LaRh₂SnSi [P4/nmm, #129] by r2SCAN -> formation energy -0.97 eV atom⁻¹
RaCd₂As₂ [I4/mmm, #139] by HSE06 -> formation energy -0.66 eV atom⁻¹
RbRh₃Pb₂ [P6/mmm, #191] by r2SCAN -> formation energy 0.04 eV atom⁻¹
EuAlBS4 [I222] by r2SCAN+rVV10 -> formation energy -1.34 eV atom⁻¹
Th₆ZrAu₃ [P6₃mc, #186], ISPIN = 1 by r2SCAN -> formation energy -0.36 eV atom⁻¹
CsTlY₂S₄ [P2/m, #10] by HSEsol -> formation energy -1.86 eV atom⁻¹
BaSO₄ (barium sulfate) [Imma, #74] by HSE06 -> formation energy -2.30 eV atom⁻¹; vs measured: BaSO4 (barite, Pnma): formation enthalpy -1473 kJ/mol, or -2.544 eV/atom (298 K)
Ti₂InC [P6₃/mmc, #194] by r2SCAN -> formation energy -0.79 eV atom⁻¹
Y3VBe2B12 [Pbam] by r2SCAN -> formation energy -0.56 eV atom⁻¹
Tl₂WO₄ (thallium tungstate) [Fd3̄m, #227] by r2SCANh -> formation energy -1.69 eV atom⁻¹; vs measured: Tl2WO4 (phase not stated): formation enthalpy -1.716 eV/atom (298 K)
LiPtAs [P2₁3, #198] by r2SCAN -> formation energy -0.53 eV atom⁻¹
SnP₂Se₃S₃ [R3, #146] by rev-vdW-DF2 -> formation energy -0.21 eV atom⁻¹